{"compound": "α-cristobalite SiO₂(101) with a single-silanol density of 4.9 nm⁻²", "system": "band of the Si-O stretch of OH bonded to Si (mixed with the motion of the slab's own bonds; 3 modes per cell) at the reacting site after the step Mo(CO)6 → Mo(CO)5* + CO, supercell cross-section 1.6 nm²", "method": "r2SCAN+rVV10", "remark": "such values missed their lab check in r2SCAN+rVV10; the product may have lower forms", "ω_harm (lowest mode of the band) [cm^-1]": 926, "harmonic wavenumber of the highest mode in the band [cm^-1]": 967}